{"formula": "O_i near the SiO2/4H-SiC interface, polar (0001) and (000-1) faces", "case": "2.2 Å into the 4H-SiC from interface 2, the C face, (000-1), of 4H-SiC against SiO2, bonded to 3 Si at charge +2, bonded to 1 C + 2 Si at charge -2", "xc": "hybrid DFT (HSE06)", "remark": "one site in one model; involves a charge that breaks a bond of the interface's own; the defect moves or rebonds away from this site; its depth differs with its charge; this method missed its lab check", "isotropic C-13 hyperfine coupling of the atom with the most spin (charge state +1) [MHz]": 82.6}